Simulation summary

rev-vdW-DF2 gives trigonal FeC6Ge2N6 (space group P-3) (remark: doubtful: the cell's symmetry or starting geometry may have kept it from a lower structure) a cell volume per atom of 16 Å^3/atom.
r²SCAN predicts that hexagonal Sc3SnN2 (space group P63/mmc) has a density of states N(E) averaged over approximately EF ± 0.4 eV of 0.242 states/eV per atom, a G_VRH of 99.90 GPa, a Young's modulus (Voigt–Reuss–Hill average) of 241.5 GPa, a c11 of 285.2 GPa, a c12 of 75.20 GPa and a c13 of 63.06 GPa.
rVV10 gives triclinic C9H8BrNO (space group P-1) a hole effective mass mh* harmonically averaged over directions of 3.319 m_0.
r²SCAN gives monoclinic ScGa3Al3N7 (space group Cm) (uniaxial strain ∥ [010]: -1.5%) a cell parameter a of 10.55 Å, a lattice parameter b of 3.129 Å, a lattice parameter c of 9.631 Å, a D_calc of 4.548 g cm⁻³, an avg. NN distance rNN of 1.913 Å and a shortest Sc–X distance (X in the first shell) of 2.040 Å.
vdW-DF3-opt2 gives Ag3NbSeTe3 (space group R3m) a calculated energy band gap of 0.9 eV.
PBEsol predicts that AgAlS2 (space group R3m) has a bulk modulus K of 86 GPa.
PBEsol predicts that orthorhombic TaW5Cr (space group Fmm2) has a cell volume per atom of 15 Å^3/atom.
LDA predicts that fluorite-type NiSi2 (remark: without LO-TO splitting) has an ω_max(Γ) of 335 1/cm.